First-principles data

VSe2 (P-6m2); r2SCAN+rVV10; average volume of vanadium atoms by Bader partitioning: 9.9 Å3; average volume of selenium atoms by Bader partitioning: 25.9 Å3
CoAs₂ (Pbca); r2SCAN shifted to the HSE06 gap; calculated absorption edge offset above E_g: 0.30 eV; direct-transition absorption onset at α = 10 × 10⁴ cm⁻¹: 1.46 eV; direct absorption coefficient at 589 nm: 37 per μm; limiting efficiency of a 0.5-micrometre-thick solar cell based on the direct absorption spectrum: 24.6 %
KCrV₂O₇ (P2/c); r2SCAN+U; magnitude of the Cr quadrupole coupling constant: 9.21 MHz; highest NQR transition frequency for Cr: 5.20 MHz; main component V_zz of the EFG tensor at V: -4.26 ×10²¹ V/m²; η of the EFG at V: 0.29; magnitude of the V quadrupole coupling constant: 5.35 MHz; highest NQR transition frequency for V: 1.14 MHz
Sc2NpPuO8 (Cmmm); r2SCAN+U; Np-site μ_spin magnitude (incl. SOC): 1.03 Bohr magnetons; Pu-site μ_spin magnitude (incl. SOC): 3.30 Bohr magnetons; net spin moment with SOC: 4.79 μB per formula unit